According to r2SCAN meta-GGA, Ca2Al3Sn (space group R-3m) has an average partial charge on calcium by Bader partitioning of 1.29 e, an average partial charge on aluminum by Bader partitioning of -0.33 e and an average partial charge on tin by Bader partitioning of -1.60 e. According to r2SCAN meta-GGA, trigonal Al3Fe8Nb (space group P3m1) has an average partial charge on niobium by Bader partitioning of 0.93 e, an average partial charge on iron by Bader partitioning of -0.51 e and an average partial charge on aluminum by Bader partitioning of 1.06 e. According to r2SCAN+rVV10, orthorhombic Ca3FSb2 (space group Pnma) has an average partial charge on calcium by Bader partitioning of 1.46 e, an average partial charge on antimony by Bader partitioning of -1.73 e and an average partial charge on fluorine by Bader partitioning of -0.90 e. According to r2SCAN+rVV10, rhombohedral GeSi3Te4Y8 (space group R-3m) has an average partial charge on yttrium by Bader partitioning of 1.73 e, an average partial charge on germanium by Bader partitioning of -2.07 e, an average partial charge on silicon by Bader partitioning of -2.09 e and an average partial charge on tellurium by Bader partitioning of -1.38 e. According to r2SCAN meta-GGA, monoclinic CuScSe3Sn (space group P21/m) has an average partial charge on copper by Bader partitioning of 0.32 e, an average partial charge on scandium by Bader partitioning of 1.78 e, an average partial charge on tin by Bader partitioning of 0.99 e and an average partial charge on selenium by Bader partitioning of -1.03 e. At the r2SCAN meta-GGA level, tetragonal ordered LaMg0.2Zn0.8 (space group P4/mmm) shows an average partial charge on lanthanum by Bader partitioning of 1.02 e, an average partial charge on magnesium by Bader partitioning of -0.46 e and an average partial charge on zinc by Bader partitioning of -1.16 e. At the r2SCAN meta-GGA level, SrYSe2F (space group P4/nmm) shows an average partial charge on strontium by Bader partitioning of 1.64 e, an average partial charge on yttrium by Bader partitioning of 1.94 e, an average partial charge on selenium by Bader partitioning of -1.36 e and an average partial charge on fluorine by Bader partitioning of -0.86 e. At the r2SCAN meta-GGA level, hexagonal AsC2PTa4 (space group P-6m2) shows an average partial charge on tantalum by Bader partitioning of 1.64 e, an average partial charge on carbon by Bader partitioning of -2.00 e, an average partial charge on arsenic by Bader partitioning of -1.20 e and an average partial charge on phosphorus by Bader partitioning of -1.37 e.